Q: What does HSE06@PBE give for GaAlN2 (P3m1) (+2% uniaxial strain along [0001])?
A: The theoretical band gap is 3.9 eV.

Q: What does MACE-MPA-0 (machine-learned potential) give for tetragonal MnFe₂Ni₃ (P4/mmm, no. 123)?
A: The lowest optical phonon at the zone centre (negative if imaginary) is 101.2 cm⁻¹.

Q: What does PBEsol give for rock-salt MgS (Fm-3m)?
A: The density is 2.690 g/cm³, the mean distance to the nearest neighbour is 2.591 Å, the lattice constant a is 5.182 Å and the mean distance from the S site to its 6 nearest neighbours is 2.591 Å.
As measured, it has a density of 2.68 g/cm³ (cubic, theoretical density) and a = 5.203 Å (rock salt, 300 K, X-ray diffraction).

Q: What does PET-OMat-S (machine-learned potential) give for Ta2MoHg (Fm-3m) (at 4 GPa)?
A: The volume is 18 Å³/atom.

Task: estimate the PBEsol result for tetragonal KInClBr (P4mm, no. 99).
Answer: volume 28 Å³/atom

Q: What does PET-OMat-S (machine-learned potential) give for rhombohedral Mg₄Hg₄S₅Se₃ (R3m, no. 160)?
A: The elastic constant C44 is 14.61 GPa, the Poisson's ratio (Hill average) is 0.348, the longitudinal speed of sound in a polycrystal is 3.692 km/s, the transverse speed of sound in a polycrystal is 1.781 km/s and the elastic Debye temperature is 200.2 K.

Q: What does MACE-MPA-0 (machine-learned potential) give for monoclinic Ni₄GeSi₃ (P2₁, no. 4) (at 6 GPa)?
A: The volume is 12 Å³/atom.

Task: estimate the r2SCAN result for monoclinic TaWPt₂Te₈ (P2/m, no. 10) (remark: doubtful: it relaxed to a cell whose proportions differ from the given one's by over 8%).
Answer: theoretical band gap 0.0 eV

Q: What does rev-vdW-DF2 give for orthorhombic SbCoO₂S (Pmm2, no. 25) (at 4.5 GPa)?
A: The volume is 14 Å³/atom.

Q: What does PBEsol give for orthorhombic MnFe₂Pd₃Ni₆ (Pmm2, no. 25)?
A: The density of states within about 0.4 eV of the Fermi level is 0.771 states/eV per atom, the spin polarisation near the Fermi level is -43.65 % and the largest spin moment on one atom is 3.576 μB.

Task: estimate the PBEsol result for monoclinic YAl₅N₆ (P2/m, no. 10).
Answer: hole mass (harmonic mean over directions) 0.512 m_e

Task: estimate the MACE-MPA-0 (machine-learned potential) result for TaNbS8 (P422).
Answer: elastic constant C44 31.33 GPa